We ran HSE06 at r²SCAN's lattice on a barium–silicon defect pair (Ba(Hf)–Si(Hf)) in monoclinic HfO2 (C1 geometry, q = -2) and found that its interatomic distance d_Si–O from the defect Si, averaged over 2 adjacent O atoms is 1.655 Å.